Within r2SCAN meta-GGA, NaVN2 [Pna21] is found to have a total magnetic moment per atom of 0.00 Bohr magnetons per atom.